DFT results

amorphous HfO₂ with 6.7×10¹⁴ OH/cm², reaction O-[C3H9Si]* + Hf(NO3)4 → O-Hf(NO3)3* + [C3H9Si]NO3 at a full inhibitor layer of (dimethylamino)trimethylsilane (bound by SiMe3(NMe2) + H* → SiC3H9* + C2H7N; 2.5 per nm²), A = 1.19 nm² per cell
functional: r2SCAN+rVV10
remark: not checked against measurements; one patch of a glass that a learned potential made
transition-state energy (relative to the separated reactants): 1.19 eV
activation barrier (from the adsorbed state): 1.87 eV
reaction energy (from the separated reactants to the adsorbed products): -0.12 eV
reaction energy (from the separated reactants to the separated products): -0.70 eV